{"compound": "K₂V₃O₈ fresnoite", "method": "r2SCAN+U", "ab-plane effective electron mass [mₑ]": 8.3, "effective electron mass in the c direction [mₑ]": 25}
{"compound": "Rb₃TiBr₇", "space_group": "Cm", "method": "r2SCAN + spin-orbit coupling", "valence-band spin splitting Δv [meV]": 25, "VB spin-splitting coefficient α [eV Å]": 0.17, "conduction-electron spin splitting [meV]": 0.00}
{"compound": "K₂TcBr₂Cl₄", "space_group": "C2/m", "method": "r2SCAN+rVV10", "splitting between the top valence band and the next same-spin band [eV]": 0.03}
{"compound": "SrCa₂B₁₈", "space_group": "P4/mmm", "method": "r2SCAN", "B 2p orbital occupancy per atom": 2.5, "barycentre of the filled part of the B 2p band referenced to the Fermi energy [eV]": -4.53}